| crystal | method | remark | result |
|---|---|---|---|
| single Sr atom on free-standing monolayer 1H-MoS2 with a V_MoS3 vacancy complex (one Mo and three neighbouring S, cut from the upper face) | rev-vdW-DF2 on r2SCAN+rVV10 geometries | not checked against measurements; leaving the opening costs more | penetration barrier from above, relative to the landing site 2.04 eV; bottom-to-top penetration barrier (E_b) from the as-landed adsorbed state 2.11 eV |
| Sn adatom on free-standing single-layer 1H-MoS2 with a 21.8° tilt boundary of 5- and 7-fold rings containing Mo-Mo bonds | r2SCAN+rVV10 | not checked against measurements | activation energy for penetration of the sheet from the site where it lands 2.87 eV |
| single Ti atom on freestanding monolayer 1H-WS2 with an O_S substitutional defect in the upper face | RPBE on r2SCAN+rVV10 geometries | not checked against measurements; assumes that the spin changes freely | penetration barrier from above, relative to the landing site 3.55 eV; bottom-to-top penetration barrier (E_b) from the as-landed adsorbed state 2.79 eV |
| single Hf adatom on a free-standing pristine GaSe monolayer | HSE06+rVV10 on r2SCAN+rVV10 geometries | not checked against measurements; a trap on the path costs more to leave; the highest hop lies on one face, not in the crossing; assumes that the spin changes freely | activation energy for penetration of the sheet from the site where it lands 0.07 eV |
| one Sc atom on free-standing pristine monolayer 1T-PtSe2 | rev-vdW-DF2 on r2SCAN+rVV10 geometries | not checked against measurements; may not be converged; a trap on the path costs more to leave | activation energy for penetration of the sheet from the site where it lands 0.20 eV |
| single Pt atom on free-standing monolayer 1H-MoS2 with a V_MoS3 vacancy complex (one Mo and three neighbouring S, cut from the upper face) | HSE06+rVV10 on r2SCAN+rVV10 geometries | not checked against measurements; a trap on the path costs more to leave; from below, a trap on the path costs more to leave; leaving the opening costs more; this method shows no barrier at that structure | penetration barrier from above, relative to the landing site -0.02 eV |
| single Sb atom on freestanding 1H-MoS2 monolayer with one S vacancy in the top S layer | rev-vdW-DF2 on r2SCAN+rVV10 geometries | not checked against measurements | penetration barrier from above, relative to the landing site 7.61 eV; bottom-to-top penetration barrier (E_b) from the as-landed adsorbed state 4.86 eV |
| one Ir atom on free-standing monolayer 1H-WS2 with O in place of one S of the upper face | HSE06+rVV10 on r2SCAN+rVV10 geometries | not checked against measurements | penetration barrier from above, relative to the landing site 2.73 eV; bottom-to-top penetration barrier (E_b) from the as-landed adsorbed state 3.25 eV |